[LAK] MgHgGe2P4 (space group I-4, no. 82), under uniaxial strain of -1.2% in the [001] direction: calculated E_g^dir = 1.720 eV
[PBEsol+DMFT] MoPO5 (space group C2/c), at 6 GPa: maximum dynamically screened moment of a d shell in the paramagnetic state = 0.750 μB, largest instantaneous d-shell moment m_inst = 1.675 μB, quasi-particle mass in units of the bare band mass = 1.918
[HSE06+D3(BJ)] C4H3N3 (space group Pc, no. 7), P = 3 GPa (remark: without LO-TO splitting): highest phonon wavenumber at q = 0 (without LO–TO splitting) = 3316 cm^-1
[PBEsol] LaZnSn2 (space group P2_1/m, no. 11): density ρ = 7.246 g/cm^3, ⟨d_NN⟩ = 2.759 angstrom, a-axis length = 4.453 angstrom, unit-cell parameter b = 4.948 angstrom, c = 9.432 angstrom, conventional unit cell angle β = 103.0 deg